Simulation summary

With PBEsol, we obtain for Mg2Sc2CoPd7Ga4 (Immm) (pair in the close arrangement) an electronic DOS in a window of about ±0.4 eV centered on the Fermi energy of 0.512 states/eV per atom and a binding energy E_b of the defect pair (negative for attraction) of -0.115 eV.

With r2SCAN, we obtain for Sr2LaCu9 intermetallic (C2/m) an electronic DOS in a window of about ±0.4 eV centered on the Fermi energy of 0.504 states/eV per atom.